Computed values

compound	method	theoretical smallest direct gap [eV]	experimental value
rock-salt calcium selenide	HSE06@PBE	4.182	smallest direct gap 4.9 eV (NaCl structure, 2 K, at X)